rVV10 predicts that Sn_Ti in TiPdTe4 [P-3m1] (1 in 4) has an average DOS within approximately ±0.4 eV of the Fermi level of 0.498 states/eV per atom.

r²SCAN gives La substituting for Y in Y3InO [P63/mmc] (5.56% La) an average DOS within approximately ±0.4 eV of the Fermi level of 0.798 states/eV per atom.

r²SCAN gives the (110) facet of Ca2AuGa [Fm-3m] (5.1 Å film) (remark: doubtful) an average DOS within approximately ±0.2 eV of the Fermi level of 0.653 states/eV per atom.

r²SCAN gives the (11-20) facet of Sb4Te3 [R-3m] (6.5 Å film) an E_vac − EF of 4.75 eV.

GGA-PBEsol predicts that HfTaNb [P3m1] has an average DOS within approximately ±0.2 eV of the Fermi level of 1.295 states/eV per atom, an average Fermi velocity of 3.073 10⁵ m/s, a Hill shear modulus of 47.57 GPa, an aggregate Young's modulus Y (VRH) of 129.7 GPa, a stiffness matrix element C11 of 224.9 GPa and a stiffness matrix element C12 of 149.9 GPa.

HSE gives Cr3FeCo8 [Cm] (remark: doubtful: it includes the strain energy of another functional's geometry) a mixing energy relative to CrCo2 and FeCo2 in the Cmcm structure of 284.0 meV atom⁻¹.

OFR2 predicts that Si_Al in MAX-phase Ti2AlN (12.5% Si) has an average DOS within approximately ±0.4 eV of the Fermi level of 0.433 states/eV per atom.

HSE predicts that a (100) film of Ba2OHI (about 12 Å thick (on the ordered crystal's own axes), with Ca for the outermost Ba) has a calculated direct gap Eg,dir of 4.384 eV.

GGA-PBEsol gives the (010) facet of HfTa5Mn6 [Cmmm] (19.4 Å film) an E_vac − EF of 4.83 eV.

r²SCAN predicts that ordered ZrSiTe0.5S0.5 [P4mm] has a Hill shear modulus of 61.56 GPa, an aggregate Young's modulus Y (VRH) of 144.3 GPa, a stiffness matrix element C11 of 229.6 GPa, a stiffness matrix element C12 of 45.46 GPa, a stiffness matrix element C13 of 40.34 GPa and a stiffness matrix element C33 of 65.50 GPa.

HSE06+D3(BJ) predicts that Cl_S (site 3 of 4) in ordered SnS1.6Se0.4 [P-3m1] (1 in 24) (remark: doubtful: it includes the strain energy of another functional's geometry) has a substitutional energy of 0.28 eV.

r²SCAN gives a neutral Ti-on-Ta antisite in TiTaCo3Cu [R3m] (24-atom cell) an average DOS within approximately ±0.4 eV of the Fermi level of 1.256 states/eV per atom.